Simulation summary

HISS+SOC predicts that the ordered Hf0.8Ti0.2Zn (110) surface (space group P4/mmm, #123) (film thickness 9.1 Å) (remark: doubtful: the k-mesh, or the interpolation on it, may be too coarse) has a work function of 4.41 eV.

r²SCAN+rVV10 gives the As_Sn defect (site 2 of 2) in Sn3Te4 (space group R-3m, #166) (1/12 substitution) a substitution energy of 0.75 eV.

HISS gives the MgB (11-20) surface (space group R-3m, #166) (film thickness 7.8 Å) a calculated band gap of 0.00 eV.

HISS predicts that the N_C defect (site 2 of 3) in HfTi3Mo4C8 (space group P-1, #2) (1/24 substitution) has a density of states within about 0.4 eV of the Fermi level of 0.160 states/eV per atom.

optB88-vdW gives the Se_N defect in AgNCO (space group P21/m, #11) (1/12 substitution) (remark: doubtful: it includes the strain energy of another functional's geometry) a substitution energy of 2.91 eV.

LDA predicts that a (0001) surface slab of VSn2 (about 7 Å thick, with lead in place of the outermost tin) has a work function of 4.28 eV.

HSE gives Ge substituting for Si in Ba5Ga5Si (space group P-6m2) (1 in 4) (remark: doubtful) a density of states within about 0.4 eV of the Fermi level of 0.265 states/eV per atom.

GGA-PBEsol predicts that Sc2Bi2TeSe (space group P4mm, #99) has a volume of 25.4 Å³ per atom.

GGA-PBEsol predicts that Ca3ZnN (space group Pm-3m) has a calculated band gap of 0.00 eV.

r²SCAN+rVV10 gives Rh2Zn (space group I4/mmm, #139) a density of states within about 0.2 eV of the Fermi level of 1.184 states/eV per atom and a mean Fermi velocity of 3.020 10⁵ m/s.

HSE gives the neutral V_Se defect (next to 2 Pt and 1 Te) in a sheet of PtTeSe4 (36 atoms per supercell) a calculated gap between filled and empty levels of 0.525 eV.

optB88-vdW predicts that the (11-20) surface of Mg8ScPt6 (space group R-3) (7.7 Å film) has a density of states within about 0.2 eV of the Fermi level of 0.420 states/eV per atom.

HISS gives Ba3Ti2PbO9 (space group Amm2, #38) a calculated widest gap near the Fermi level of 2.203 eV and a calculated gap between filled and empty levels of 2.203 eV.

r²SCAN predicts that the B5P2AsSb2 (010) surface (space group Imm2, #44) (film thickness 6.8 Å) has an electron affinity of 4.69 eV.

MS-PBEl predicts that a freestanding sheet of IrNi3Se8 (space group P-3m1, #164) (3-layer stack) has a density of states within about 0.2 eV of the Fermi level of 0.306 states/eV per atom.

r²SCAN predicts that the HfSnSe2Te2 (010) surface (space group C2/m, #12) (film thickness 7.7 Å) has an ionization potential of 5.38 eV.